formula & case & theory & remark & ground-state Bader charge of Ru [e] & q$_{Bader}$(Ru) with the core hole (hole charge included) [e] & CLS_max − CLS_min for Ru 3d5/2 over like atoms (initial state) [eV] \\
\hline
0.25 ML O(hcp)/Ru(0001)-(2×2) & surface Ru atom (bonded to 9 Ru, and to Cl of the adsorbate; 1.2 Å below the adsorbate-free surface's top heavy atom; one of 2 alike) beside reacted PCl3 (split into ClP (on O and Ru) and 2 × Cl (on Ru)), at a coverage of 0.99/nm² & r2SCAN on r2SCAN+rVV10 geometries & other products may be lower & 0.11 & -0.18 & 0.16 \\